Task: estimate the GW (G0W0 from PBEsol) result for Ba2CsPI2 [P-6m2].
Answer: theoretical min. direct gap 2.209 eV

Q: What does r2SCAN give for gamma-CuI [F-43m]?
A: The theoretical min. direct gap is 1.678 eV.
Measurements on it find a band gap of 3.1 eV (γ, direct).

Q: What does PBE0@PBE give for Ge2Ta2O7 [Fd-3m] (on the lattice of Sn2Ta2O7)?
A: The theoretical min. direct gap is 4.459 eV.

Q: What does HSE06@PBE give for ZnMgTe2 [P3m1]?
A: The theoretical min. direct gap is 2.142 eV.

Q: What does LDA (VWN) give for InRbS2 [I4/mcm]?
A: The theoretical min. direct gap is 1.991 eV.

Q: What does GW (G0W0 from LDA) give for BeSe [P63/mmc]?
A: The theoretical min. direct gap is 3.127 eV.
As measured, BeSe (zincblende, F-43m) has a smallest direct gap of 5.5 eV (direct gap at zone centre).

Task: estimate the r2SCAN result for FeNbSb [F-43m].
Answer: theoretical min. direct gap 1.405 eV

Q: What does revTPSS give for Ge3Si3N8 [P-6] (+1.5% biaxial strain in the (0001) plane)?
A: The theoretical min. direct gap is 2.975 eV.

Q: What does HSE06 give for CdSn2S3 [P-3m1]?
A: The theoretical min. direct gap is 0.637 eV.

Q: What does PBEsol give for Mg2AsI [R3m]?
A: The theoretical min. direct gap is 0.672 eV.

Task: estimate the GW (G0W0 from LDA) result for HfSnS4 [P3m1] (+2% biaxial strain in the (0001) plane, other dimensions held).
Answer: theoretical min. direct gap 2.655 eV

Q: What does HSE06 give for VCoSi [F-43m]?
A: The theoretical min. direct gap is 1.940 eV.